First-principles data

## gas-phase reaction Pb(NMe2) → Pb + NMe2
PBE0-D3(BJ) results
length of the Pb-N bond to the dissociating ligand before dissociation: 2.125 Å
Σ(Wiberg-Mayer bond orders) to the leaving ligand: 1.12
inverse compliance constant of the breaking bond: 247 N/m
net charge on the dissociating ligand in the undissociated reactant from Bader analysis: -0.47 e
electronic dissociation energy to unrelaxed fragments: 225 kJ mol⁻¹

## the gas-phase reaction Pb(NEt2)2 → Pb(NEt2) + NEt2
PBE0-D3(BJ) results
length of the Pb-N bond to the dissociating ligand before dissociation: 2.158 Å
Σ(Wiberg-Mayer bond orders) to the leaving ligand: 0.94
inverse compliance constant of the breaking bond: 214 N/m
net charge on the dissociating ligand in the undissociated reactant from Bader analysis: -0.51 e
electronic dissociation energy to unrelaxed fragments: 219 kJ mol⁻¹